First-principles data

## clean (110)-oriented RuAl surface, surface Ru atom (bonded to H, 6 Al and 4 Ru, and to Al of the adsorbate; 0.1 Å above the adsorbate-free surface's top heavy atom) beside intact adsorbed AlHMe2, adsorption density 1.00 nm⁻²
r²SCAN ΔSCF on r²SCAN+rVV10 geometries results
remark: its lab check passed, but had no case like this; partly dissociated, with a bond stretched by over 18%; its calibration, in a metal, may not carry over; at best metastable, as a reacted form is lower
BE(Ru 3d5/2) relative to the Fermi edge with single-line experimental calibration: 278.96 eV